Simulation summary

I-42d ZnGeP2 (110) grown on I-42d CuAlSe2 (110); HSE06 hybrid DFT (remark: not checked against measurements); hole barrier from the film into the substrate 0.22 eV; electron barrier from the substrate into the film -0.22 eV
nitrogen substitutional impurity on the carbon site at the interface between SiO2 and 4H-SiC(0001), 1.74×10¹⁴ per cm²; HSE06 hybrid DFT (remark: a nearly equal site gives another shift; a lone dopant may differ; an idealized interface; this method failed its lab check); energy change on moving the dopant from bulk 4H-SiC to the interface -0.10 eV
Bi0.5La0.5GaO3–KNbO3 heterointerface, coherently strained to (001)-oriented KNbO3; a dielectric-dependent hybrid with spin–orbit coupling; hole barrier from the first layer into the second layer 0.507 eV; calculated Eg(first layer) 4.118 eV; calculated Eg(second layer) 2.889 eV
I-42d MgGeP2 (001) grown on Fdd2 Sr3As4 (110); r²SCAN+rVV10 with HSE06 band edges; hole barrier from the film into the substrate -0.50 eV; electron barrier from the substrate into the film 0.46 eV
amorphous Ta0.6Sc0.4O2.1 on GaN; r2SCAN meta-GGA (remark: a learned potential made the glass); dielectric film density 6.029 g/cm3; electronic dielectric constant of the gate insulator 3.941
NbPd3/diamond (100) Schottky junction; r²SCAN with HSE06 band edges (remark: this method failed its lab check); n-type Schottky barrier height 4.04 eV; p-type Schottky barrier height 1.26 eV
Pnma Ba3GeO (010) grown on I4/mmm Ba2ZrS4 (001); r²SCAN+rVV10 with HSE06 band edges; hole barrier from the film into the substrate 1.80 eV; electron barrier from the substrate into the film 1.02 eV
Ti (0001)/wolframite-type ZnWO4 (010) interface; r²SCAN+rVV10; interfacial separation 0.95 angstrom